Formula & Case & Method & Shortest Ir-H distance [Å] & Shortest Ir-F distance [Å] \\
\hline
gaseous IrH2F2⁺ & triplet, rearranged, cation of: difluorodihydridoiridium & ωB97X-D3(BJ) & 1.534 & 1.805 \\